{"compound": "α-Al2O3", "space_group": "R-3c", "system": "Y on Al's site next to Zr on Al's site, charge 0, spin 1/2, about C3 symmetry, nucleus: Al with 6 O at 1.82 to 1.99 Å, 2.91 Å from the atom with the most spin, mean of 3 alike", "method": "r2SCAN on HSE06 geometries", "remark": "the isotropic part lacks core polarization", "²⁷Al isotropic hyperfine coupling constant [MHz]": 5.55, "²⁷Al dipolar hyperfine coupling b (A∥ = a_iso + 2b) [MHz]": 0.46}
{"compound": "wurtzite AlN", "space_group": "P63mc", "system": "Ca_Al-H_i, charge -1, spin 1/2, about Cs symmetry, nucleus: Al with 4 N at 1.82 to 1.91 Å, 3.91 Å from the atom with the most spin, mean of 2 alike", "method": "DD-PBE0 on HSE06 geometries", "remark": "this charge is never the stable one; the isotropic part lacks core polarization", "²⁷Al isotropic hyperfine coupling constant [MHz]": 38.2, "²⁷Al dipolar hyperfine coupling b (A∥ = a_iso + 2b) [MHz]": 3.93}